Calculated properties

CsO4PaRb (I4mm)
functional: r²SCAN
quadrupole coupling size (Rb): 1.20 MHz
highest NQR line (Rb): 0.601 MHz

Ca4Ir3 (C2/c)
functional: r²SCAN
states at Fermi level with spin-orbit coupling: 0.47 per eV per atom
cohesive energy with spin-orbit coupling: 4.34 eV/atom